Calculated properties

- niobium diphosphide (No. 12): r2SCAN D_calc 5.33 g/cm^3, energy relative to the most stable decomposition products -26 meV atom⁻¹, E_coh per atom 5.17 eV per atom, Fermi-level density of states 0.04 per eV per atom [experimental value: density = 5.392 g/cm³ (X-ray)]